1. Hg1 S1 Sn1 Te1 in P4/mmm, tetragonal, at 1.5 GPa: GGA-PBEsol density of states within about 0.2 eV of the Fermi level 0.372 states/eV per atom